r2SCAN+rVV10 with HSE06 band edges predicts that a film of cubic CdS(110) on Na3OCl(100) has a band offset VBM(CdS) − VBM(Na3OCl) of -0.474 eV and a band offset CBM(CdS) − CBM(Na3OCl) of -2.02 eV.
r2SCAN+rVV10 with HSE06 band edges gives the tetragonal YSi2(001)/AlInN2(100) [wurtzite (11-20)] interface (remark: this method failed a lab check: a barrier's change between two metals on one substrate) a Schottky barrier Φn of 0.426 eV and a Schottky barrier Φp of 2.09 eV.
r2SCAN+rVV10 predicts that ZnTe(110) with an In(101) overlayer has a minimum interfacial distance of 2.68 Å and an interfacial dipole energy of -0.515 eV.
r2SCAN+rVV10 predicts that BiFeO3(11-20) with a LaRh2(110) overlayer has a minimum interfacial distance of 2.19 Å and an interfacial dipole energy of -1.39 eV.
r2SCAN+rVV10 with HSE06 band edges predicts that Pa-3 FeS2(100) on I-42m Cu2CdSnS4(001) has a band offset VBM(FeS2) − VBM(Cu2CdSnS4) of -0.624 eV and a band offset CBM(FeS2) − CBM(Cu2CdSnS4) of 0.545 eV.
r2SCAN+rVV10 with HSE06 band edges predicts that a film of MgH2(110) on MoSe2(0001) has a band offset VBM(MgH2) − VBM(MoSe2) of -1.91 eV and a band offset CBM(MgH2) − CBM(MoSe2) of 1.57 eV.
r2SCAN+rVV10 gives BiOI(001) with an InGaP2(100) [zincblende (110)] overlayer, coincidence cell 2 a work of separation W_sep of 0.264 J m⁻², a minimum interfacial distance of 3.48 Å and an interfacial dipole energy of 0.450 eV.
r2SCAN with HSE06 band edges predicts that LuSi on Si(001) has a Schottky barrier Φn of 0.263 eV and a Schottky barrier Φp of 0.856 eV.